Computed values

## short-circuited Mo(110)/wurtzite Al0.67Sc0.33N(0001)/Mo(110) capacitor, 8 cation planes thick, ordered alloy with zigzag chains of the rarer cation, bcc Mo strained to fit the film, abrupt single-domain model, with 1/3 H added for each outermost cation at its top interface, polarized toward the top interface
PBEsol with a finer k-mesh on r²SCAN+rVV10 geometries results
remark: the same calculation in HSE06 missed its lab check
electron barrier (interface that the polarization points away from): 0.86 eV
electron barrier (interface that the polarization points toward): 1.13 eV
hole barrier (interface that the polarization points away from): 2.01 eV
hole barrier (interface that the polarization points toward): 1.74 eV

## zero-bias junction of FE Hf0.5Zr0.5O2(001) (Pca2_1) with Ti-terminated TiN(111) on both sides, 8 cation planes thick, ordered alloy, rock-salt TiN strained to fit the film, abrupt single-domain model, polarization counted from cubic fluorite, with Zr in place of all the outermost cations at its top interface, polarized toward the top interface
LDA on r²SCAN+rVV10 geometries results
remark: the same calculation in HSE06 missed its lab check; a band edge may be pinned at the Fermi level; electrons in the film probably pin an interface's barrier
electron barrier (interface that the polarization points away from): 0.67 eV
electron barrier (interface that the polarization points toward): 0.31 eV
hole barrier (interface that the polarization points away from): 3.31 eV
hole barrier (interface that the polarization points toward): 3.67 eV